First-principles data

wurtzite GaN (space group No. 186), vacancy–H complex (Vac<sub>Ga</sub>–H<sub>i</sub>), charge +1, spin 3/2, about Cs symmetry, nucleus: Ga with 4 N at 1.93 to 1.95 Å, 1.95 Å from the atom with the most spin, mean of 2 alike
functional: r²SCAN on HSE06 geometries
remark: a state with opposed spins is lower; the ground state is unsure; the isotropic part lacks core polarization; in a test radical the isotropic part was over 25% off the all-electron value
A<sub>iso</sub>(⁶⁹Ga): -34.7 MHz
b(⁶⁹Ga) (axial hf term, A∥ = a + 2b): 0.98 MHz